Simulation summary

gas-phase reaction Al(CH3CH(CH2)CH3)Cl2 → Al(CH3CHCH2)Cl2 + CH3 by CCSD(T)//PBE0-D3(BJ) (remark: not checked against measurements) => reaction enthalpy at 298 K 331.7 kJ mol⁻¹
gadolinium-doped Al0.67Sc0.33N, rocksalt phase, doping level 8.33% of cation sites, stress-free, Al28Sc16Gd4N48 SQS supercell, one configuration by LDA (remark: not checked against measurements) => cell parameter a 4.273 Å
gaseous ZnMeCl, name: chloro(methyl)zinc by ωB97M-V without VV10//ωB97X-D3(BJ) (remark: not checked against measurements) => mean static electronic polarisability 7.78 Å³
CH2N(a) → HCN(a) + H(a) on the Ru(10-15) facet by harmonic transition-state theory on RPBE//rev-vdW-DF2 => 200 °C forward rate constant, log10(k/s⁻¹) 11.0, 300 °C forward rate constant, log10(k/s⁻¹) 11.4, 400 °C forward rate constant, log10(k/s⁻¹) 11.7, log10 of the reverse reaction rate per site in s⁻¹ at unit coverages and 300 °C 6.1
reaction Sc(MeCp)3* → Sc(cyclo[C(CH2)CHCHCHCH])(MeCp)2* + H* on Al/Sc-terminated Al3Sc(111) by rev-vdW-DF2 => C–H distance in the transition state, breaking bond 1.68 Å, magnitude of the imaginary vibrational wavenumber at the saddle point, slab kept rigid 783 cm⁻¹, total net Bader charge of the adsorbed species in the TS geometry -0.85 e, ΔE_ZPE‡ for the forward reaction -0.20 eV
aqueous conversion of [CeF(OH)(H2O)6]²⁺ (square antiprismatic, singlet) to [CeF(OH)(H2O)5]²⁺ (capped trigonal prismatic, singlet), atom balance closed with H2O(liq) by ωB97M-V/SMD//B3LYP-D4 with no outer waters (remark: not checked against measurements) => standard Gibbs energy difference (products − reactants) at 25 °C 0.4 kJ mol⁻¹
gas-phase protolysis Rh(C2H4)2Cp + N2H4 → Rh(NH2NH)(C2H4)2 + CpH by transition-state theory with Eckart tunneling on r2SCAN-D4//ωB97X-D3(BJ) (remark: the same calculation in ωB97M-V missed its lab check on rates) => decadic logarithm of the reaction rate constant in cm³ per molecule per second at 100 °C in the high-pressure limit -30.1, decadic logarithm of the reaction rate constant in cm³ per molecule per second at 200 °C in the high-pressure limit -26.9, decadic logarithm of the reaction rate constant in cm³ per molecule per second at 300 °C in the high-pressure limit -24.7, decadic logarithm of the reaction rate constant in cm³ per molecule per second at 400 °C in the high-pressure limit -23.2
amorphous AlF3, reaction Al* + 3 F* + 3 HNMe2(g) → Al vacancy + Al(NMe2)3(g) + 3 HF(g) at a top Al atom (originally bonded to 5 F), 1.39 nm² cell by RPBE//r2SCAN+rVV10 (remark: r2SCAN+rVV10 missed its lab check on which materials etch; one site of one small amorphous model) => overall energy of reaction per atom etched 5.82 eV
the reaction CHCHCHCO* → CCHCHCO* + H* on Rh(111) by harmonic transition-state theory on RPBE//rev-vdW-DF2 => 200 °C forward rate constant, log10(k/s⁻¹) 10.5, 300 °C forward rate constant, log10(k/s⁻¹) 11.0, 400 °C forward rate constant, log10(k/s⁻¹) 11.4, log10 of the reverse reaction rate per site in s⁻¹ at unit coverages and 300 °C 7.9
hydrogenated a-SiCN containing 39 atom % H (Si36N22C28H54 supercell), reaction Si-C + CH3OH → Si-OCH3 + H-C of one molecule with one Si-C bond, at the saddle point for one representative bond, initial d(Si–C) = 1.87 Å, attacked Si bound to 1 N + 3 C, leaving C to 2 H + 2 Si, initial angles to the bond at C = 105°, 113°, 117° by r2SCAN+rVV10 (remark: the glass is a bond-switching model) => partial charge of the attacked silicon from Bader analysis 2.82 e, Bader charge q(C) of the leaving atom -1.36 e, Bader charge of the oxygen from the molecule -1.30 e, Bader charge on the transferred H atom 0.51 e
Si3N4 (amorphous, surface F: 4.3 nm⁻², surface NH: 4.3 nm⁻²), etch step (*N)3SiF + HCl(g) → (*N)2SiClF + *NH (HCl breaking the Si-N back bond), 1.16 nm² slab cell, reaction at the Si with starting bonds of 1.58 Å to F and 1.73, 1.77 and 1.80 Å to N, of which the 1.77 Å one is cleaved by HSE06-D3(BJ)//r2SCAN+rVV10 (remark: one patch of a glass that a learned potential made; one site of one small amorphous model; the surface is metastable, as it has a lower form) => calculated electronic gap of the starting thin slab model, counting surface states 4.96 eV, highest occupied orbital energy of the initial slab on the absolute vacuum scale -6.93 eV, slab LUMO energy vs. vacuum before the reaction step -1.96 eV
gas-phase silylation reaction Zn(C2H5)2 + Si2H6 → Zn(C2H5)(SiH3) + SiH3CH2CH3 by CCSD(T)//ωB97X-D3(BJ) (remark: not checked against measurements; its basis overbinds saddles with such heavy atoms, so the barrier is probably too low) => activation enthalpy at 298 K relative to the separated reactants on the singlet surface 137.0 kJ mol⁻¹